Calculations on AlH(CH3)2 on Al/Ni-terminated NiAl(110) with rev-vdW-DF2 yield a shortest bond from adsorbate Al to surface Ni of 2.54 Å, a shortest bond from adsorbate Al to surface Al of 2.94 Å, a shortest bond from adsorbate H to surface Ni of 1.55 Å, a Al-C bond length within the adsorbate of 1.99 Å and a Al-H bond length within the adsorbate of 1.90 Å. Calculations on a free-standing (010) film of 6 cation layers cut from monoclinic (P21/c) HfO2 (with 3 H2O taken up on each face per 26 Å² cell) with r²SCAN+rVV10 (remark: not checked against measurements) yield a change from the bulk in the spacing between cation layers 1 and 2 (counted from the surface, mean of both faces) of 0.2 %, a change from the bulk in the spacing between cation layers 2 and 3 (counted from the surface, mean of both faces) of 0.1 % and a change from the bulk in the spacing between cation layers 3 and 4 (counted from the surface, mean of both faces) of 0.0 %. With collision-limit rate theory on ωB97M-V//ωB97X-D3(BJ), we obtain for the exchange reaction TaF5(g) + Al(CH3)2Cl(g) → TaClF4(g) + Al(CH3)2F(g) (remark: not checked against measurements; no saddle was found, and the real rate may be far lower; the pair may be trapped as a complex) a log10 of an upper bound on the reaction probability per collision (100 °C, high-pressure limit) of -0.8, a log10 of an upper bound on the reaction probability per collision (200 °C, high-pressure limit) of -0.6, a log10 of an upper bound on the reaction probability per collision (300 °C, high-pressure limit) of -0.5 and a log10 of an upper bound on the reaction probability per collision (400 °C, high-pressure limit) of -0.4. Calculations on loss of the CF3C(O)CC(CF3)O ligand from Cu(CF3C(O)CC(CF3)O)* to the Cu(111) surface, leaving Cu* with rev-vdW-DF2 yield a Cu-O distance in the transition state (breaking bond) of 2.54 Å, a magnitude of the transition state's imaginary frequency (rigid slab) of 17 cm-1, a net Bader charge on the adsorbate in the transition state of -0.98 e and a zero-point correction to the forward barrier of -0.01 eV.